Computed values

DFT (PBEsol) predicts that Al3CdGaO8Zn in R3m (+1.5% biaxial strain parallel to (0001)) has a strain normal to the (0001) plane of -1.024 %.